Mo3ReS8 [Imm2], neutral Re(Mo) (site 1 of 2), periodic cell with 24 atoms
functional: PBE+D3(BJ)
average outward relaxation of the first-neighbor shell around the defect: -0.008 Å
largest displacement of a host atom: 0.080 Å

Hg2ZnS2Se [P3m1]
functional: DFT-PBE
lattice parameter along the a axis: 4.151 Å
length of lattice vector c: 10.34 Å

B11 TiCu
functional: DFT-r2SCAN
DOS near EF (about ±0.2 eV): 0.579 states/eV per atom
Fermi-surface average of vF: 3.931 10⁵ m/s

AgNO2 [Imm2], atomically thin sheet, 2 monolayers
functional: LAK
electron affinity (EA): 5.32 eV

CSi7 [R3m]
functional: PET-OMat-S (machine-learned potential)
volume per atom: 17.8 Å³/atom

(111)-oriented Cs2ZrI6 surface [Fm-3m], film thickness 13.3 Å
functional: DFT-PBE
ionisation energy: 5.44 eV

CaZrSi2, film, in (010) orientation,, thickness ≈ 8 Å, indices referred to the ordered cell, La substituted for the outermost Ca
functional: DFT-PBE
average distance from each atom to its closest neighbor: 2.647 Å
height difference Δz between the highest and lowest atoms: 6.822 Å
nearest-neighbor distance between a substituted site and the rest of the film: 2.979 Å

Al2CS [R3m], As(C), ε_biaxial = -2%, strain plane (0001) in the ordered-cell basis, doping level 1/7
functional: DFT (LDA)
substitution energy: -0.04 eV

CuInSSe [Cc]
functional: DFT-PBE
wavenumber of the lowest-lying optical phonon at the Brillouin zone centre (negative if imaginary): 61.45 cm^-1

CoCu [R-3m], (11-20) surface, 8.6 Å film
functional: EAM (force field)
E_surf: 1.99 J m⁻²

ordered Sn0.25Ge0.125Si0.625 [Cm], P(Si) (site 8 of 10), substituted fraction x = 1/30
functional: DFT (LDA)
remark: doubtful
substitution energy: 0.30 eV

(110)-oriented gamma TiAl surface, film thickness 7.9 Å
functional: MACE-MPA-0 (machine-learned potential)
E_surf: 1.62 J m⁻²